hexagonal GaN, manganese at the gallium position paired with a vacancy on the nitrogen sublattice, charge 0, spin 5/2, about Cs symmetry, nucleus: Mn with 3 N at 2.06 Å, part of the defect and with the most spin by hybrid DFT (HSE06) (remark: not checked against measurements) → e²Qq/h (⁵⁵Mn) 56.6 MHz, η_Q 0.04